rhombohedral La2FeRhO6 (R-3, No. 148) by PBEsol+DMFT → largest persistent d-electron local moment in the paramagnet 4.621 μB, max. d-shell μ_inst 4.661 μB
tetragonal MnPd (P4/mmm, No. 123) by PBEsol+DMFT (remark: not the ground state) → largest persistent d-electron local moment in the paramagnet 3.932 μB, max. d-shell μ_inst 4.018 μB
W3MnSe8 (R-3m) by PBEsol+DMFT → largest persistent d-electron local moment in the paramagnet 3.129 μB, max. d-shell μ_inst 3.405 μB
monoclinic Tl2Ti2O7 (C2/m, No. 12) by PBEsol+DMFT → largest persistent d-electron local moment in the paramagnet 0.000 μB, max. d-shell μ_inst 1.198 μB
monoclinic ZrCrNi4Te6 (Pm, No. 6) by PBEsol+DMFT → largest persistent d-electron local moment in the paramagnet 2.810 μB, max. d-shell μ_inst 3.285 μB
MoS2 (P-6m2), +3% biaxial strain in the (0001) plane by PBEsol+DMFT → largest persistent d-electron local moment in the paramagnet 0.073 μB, max. d-shell μ_inst 1.731 μB
Co2Pt2NiAl (C2/m) by PBEsol+DMFT → largest persistent d-electron local moment in the paramagnet 0.991 μB, max. d-shell μ_inst 1.653 μB, m*/m_band 2.318
Ru3Ge (Fm-3m) by PBEsol+DMFT → largest persistent d-electron local moment in the paramagnet 0.664 μB, max. d-shell μ_inst 1.657 μB, m*/m_band 1.518
trigonal Fe7Ni2 (P-3m1, No. 164), (0001) in-plane biaxial strain of +1.2% by PBEsol+DMFT → largest persistent d-electron local moment in the paramagnet 2.066 μB, max. d-shell μ_inst 2.492 μB
monoclinic La5Nb2O12 (C2/m, No. 12), +2.25% [100] uniaxial strain by PBEsol+DMFT → largest persistent d-electron local moment in the paramagnet 0.190 μB, max. d-shell μ_inst 1.414 μB, m*/m_band 1.291
monoclinic CoRuCu16 (C2/m, No. 12) by PBEsol+DMFT → largest persistent d-electron local moment in the paramagnet 1.466 μB, max. d-shell μ_inst 1.753 μB, m*/m_band 3.447
cubic FeZn6 (Fm-3m, No. 225), (111) biaxial strain, ε∥ = +3%, ε⊥ = 0 by PBEsol+DMFT → largest persistent d-electron local moment in the paramagnet 0.577 μB, max. d-shell μ_inst 1.783 μB, m*/m_band 1.468
CrIr2Te4 (C2/m) by PBEsol+DMFT → largest persistent d-electron local moment in the paramagnet 3.815 μB, max. d-shell μ_inst 3.982 μB
cubic LuMn6Se8 (Fm-3m, No. 225) by PBEsol+DMFT (remark: not the ground state) → largest persistent d-electron local moment in the paramagnet 4.253 μB, max. d-shell μ_inst 4.318 μB
tetragonal Mn2Fe3Ni2 (I4mm, No. 107), (110) in-plane biaxial strain of -3% by PBEsol+DMFT → largest persistent d-electron local moment in the paramagnet 1.230 μB, max. d-shell μ_inst 2.216 μB, m*/m_band 2.080
MoMnIrGe (F-43m), +1% uniaxial strain along [001] by PBEsol+DMFT → largest persistent d-electron local moment in the paramagnet 2.742 μB, max. d-shell μ_inst 3.069 μB
HfVS4 (C2/m) by PBEsol+DMFT → largest persistent d-electron local moment in the paramagnet 0.866 μB, max. d-shell μ_inst 1.890 μB, m*/m_band 1.737
tetragonal AgNi2VS4 (P-42m, No. 111) by PBEsol+DMFT → largest persistent d-electron local moment in the paramagnet 0.458 μB, max. d-shell μ_inst 1.764 μB, m*/m_band 1.981
rhombohedral CuCrTe2 (R-3m, No. 166), under 2 GPa pressure by PBEsol+DMFT → largest persistent d-electron local moment in the paramagnet 3.228 μB, max. d-shell μ_inst 3.455 μB
cubic NbPt (Pm-3m, No. 221) by PBEsol+DMFT → largest persistent d-electron local moment in the paramagnet 0.276 μB, max. d-shell μ_inst 1.778 μB, m*/m_band 1.159
tetragonal Fe5PtPd3Ni (P4mm, No. 99) by PBEsol+DMFT → largest persistent d-electron local moment in the paramagnet 2.684 μB, max. d-shell μ_inst 2.858 μB
Mo4SiC2P (P-6m2) by PBEsol+DMFT → largest persistent d-electron local moment in the paramagnet 0.123 μB, max. d-shell μ_inst 1.748 μB, m*/m_band 1.113
Zr4VMo5Ir2 (Amm2) by PBEsol+DMFT → largest persistent d-electron local moment in the paramagnet 0.218 μB, max. d-shell μ_inst 1.874 μB, m*/m_band 1.084
hexagonal VGe2 (P6222, No. 180) by PBEsol+DMFT → largest persistent d-electron local moment in the paramagnet 0.308 μB, max. d-shell μ_inst 1.909 μB, m*/m_band 1.302
rutile-type CrO2 by PBEsol+DMFT (remark: not the ground state) → largest persistent d-electron local moment in the paramagnet 1.918 μB, max. d-shell μ_inst 2.358 μB
monoclinic Ca2CoNi3 (C2/m, No. 12), +3.6% strain along [010], no Poisson relaxation by PBEsol+DMFT → largest persistent d-electron local moment in the paramagnet 0.746 μB, max. d-shell μ_inst 1.484 μB, m*/m_band 2.018
cubic MnPt2Li (Fm-3m, No. 225) by PBEsol+DMFT (remark: not the ground state) → largest persistent d-electron local moment in the paramagnet 3.912 μB, max. d-shell μ_inst 4.022 μB
orthorhombic La2NiLiSn4 (Amm2, No. 38) by PBEsol+DMFT → largest persistent d-electron local moment in the paramagnet 0.054 μB, max. d-shell μ_inst 0.946 μB, m*/m_band 1.086
B2 CoFe, (110) in-plane biaxial strain of +1.5% by PBEsol+DMFT → largest persistent d-electron local moment in the paramagnet 2.328 μB, max. d-shell μ_inst 2.627 μB
O1-NiO2, -0.8% [1-100] uniaxial strain by PBEsol+DMFT → largest persistent d-electron local moment in the paramagnet 0.040 μB, max. d-shell μ_inst 1.190 μB
orthorhombic Co2Ni2Cu3 (Imm2, No. 44) by PBEsol+DMFT → largest persistent d-electron local moment in the paramagnet 1.307 μB, max. d-shell μ_inst 1.723 μB, m*/m_band 3.423
Ti2C (P-3m1) by PBEsol+DMFT → largest persistent d-electron local moment in the paramagnet 0.110 μB, max. d-shell μ_inst 1.562 μB, m*/m_band 1.132